* Sr2Mg2As3 [No. 12]: r2SCAN+SOC (remark: The undoped crystal's own electrons and holes change the coefficient by 10 μV/K or more up to 10¹⁸ per cm³ at 600 K and up to 10¹⁹ at 900 K, and the second set's often at heavier doping and lower temperature too. Those values hang on the gap, and on giving electrons and holes the same relaxation time. r2SCAN usually makes a gap too narrow. HSE06 gives these bands a gap of 1.00 eV) relaxation-time-normalized electrical conductivity of the undoped crystal at 300 K 3.7e-06 ×10¹⁸ per Ω m s
* MnCoNi2 [No. 123]: r2SCAN+SOC Mn orbital moment for magnetization along the c axis 0.013 Bohr magnetons, orbital moment per Mn atom (M ∥ a) 0.013 Bohr magnetons
* Ti3RhIr2 [No. 123], Ir-193 Moessbauer spectrometry: r²SCAN iridium quadrupole splitting Δ 0.61 mm/s, iridium electric field gradient (Vzz) 3.98 ×10²¹ V/m², iridium electric field gradient (EFG) asymmetry parameter 0.00
* Cd2SnSiAs4 [I-42m]: HSE06+SOC intrinsic Seebeck coefficient at 300 K -130 μV K⁻¹, intrinsic Seebeck coefficient at 600 K -106 μV K⁻¹, intrinsic Seebeck coefficient at 900 K -98 μV K⁻¹
* YCl [R-3m]: HSE size of the largest magnetic moment inside any yttrium atomic sphere 0.15 Bohr magnetons
* SrPt2Ge [No. 62]: r²SCAN platinum electric field gradient (Vzz) 19.6 ×10²¹ V/m², platinum electric field gradient (EFG) asymmetry parameter 0.92
* FeNi8Ge2 [No. 71]: r2SCAN+SOC anisotropy constant K 0.26 MJ/m³, magnetocrystalline energy 0.069 meV per magnetic atom
* 1T-Gd2CCl2: r2SCAN+SOC orbital moment per Gd atom (M ∥ a) 0.011 Bohr magnetons, local orbital moment on Gd with [0.35 0.70 1] as the spin quantisation axis 0.010 Bohr magnetons
* IrPdZn4 [No. 12]: r²SCAN iridium electric field gradient (Vzz) -22.0 ×10²¹ V/m², iridium electric field gradient (EFG) asymmetry parameter 0.52, magnitude of the Ir quadrupole coupling constant 435 MHz, maximum iridium nuclear quadrupole resonance (NQR) frequency 227 MHz
* Li3RuO4 [No. 13]: r2SCAN+SOC Ru orbital moment for magnetization along the b axis -0.015 Bohr magnetons, local orbital moment on Ru with [1 0 −0.16] as the spin quantisation axis -0.013 Bohr magnetons
* Ba3TiNb2O9 [No. 164]: r2SCAN+U O c-axis RMS displacement at 298 K 0.075 Å, rms vibrational amplitude of oxygen in a direction perpendicular to c at 298 K 0.075 Å
* NaNd(SO4)2 [P-1], neutral Nd vacancy, Nd-rich: r²SCAN E_f (unrelaxed) 16.72 eV